- trigonal Cd₃Se₂Te (P31m, #157), Sb_Cd (next to 4 Se), 1 of 18 replaced: PBEsol+SOC (remark: doubtful: the moment doesn't fit the electron count, so bands are partly filled on this k-mesh) cell spin magnetic moment 0.737 Bohr magnetons, maximum site-projected spin moment 0.206 Bohr magnetons, magnitude of the largest atomic orbital magnetic moment 0.001 Bohr magnetons
- corundum-type gallium sesquioxide, Be_Ga, 1 of 16 replaced: EV93 cell spin magnetic moment 0.996 Bohr magnetons, maximum site-projected spin moment 0.166 Bohr magnetons
- cubic BaFeO₃, Ta_Ba, 1 of 8 replaced: HSE12s (remark: doubtful) cell spin magnetic moment 35 Bohr magnetons
- MnPdO4 (P-1), Cr substituting for Mn, 1 in 6: r2SCAN+rVV10 cell spin magnetic moment 1 Bohr magnetons, maximum site-projected spin moment 2.521 Bohr magnetons